crystal; space group; case; theory; remark; result; expt.
LiCd2GaS4; I-4; +3% biaxial strain in the (001) plane; HSE06; -; V/N 23.0 Å3/atom; -
Mo₄MnGaSe₈; F4̄3m; -3% biaxial strain in the (111) plane, other dimensions held; PBEsol; -; net magnetic moment μ 0.29 μ_B/atom; -
brookite (titania); -; +6.75% shear strain between [010] and [001]; LDA; -; electron effective mass m* 1.81 m0; unstrained TiO2 (anatase, I41/amd): electron mass 1 m_e (approximate)
HfTiFe₃Sb₂; P1; -; r2SCAN; doubtful; electron effective mass m* 4.02 m0; -
VFe₃; Pm3̄m; -; rSCAN; doubtful; "average DOS within approximately ±0.2 eV of the Fermi level 0.959 states/eV per atom; mean magnitude of the group velocity on the Fermi surface 2.217 10⁵ m/s; spin polarisation near the Fermi level -93.45 %; maximum atom-resolved spin moment 2.400 μ_B"; -
WCo₄Ti₅; P4/mmm; -; AM05; -; average DOS within approximately ±0.2 eV of the Fermi level 1.048 states/eV per atom; -
Pt2Se3; R-3m; -; r²SCAN+rVV10; -; "lattice parameter a 3.744 angstrom; lattice constant c 50.27 angstrom; ρ_calc 10.24 g cm⁻³; average distance from each atom to its closest neighbor 2.487 angstrom"; -
RhIn₂; Fm3̄m; -; r2SCAN; -; bulk modulus B_0 107 GPa; -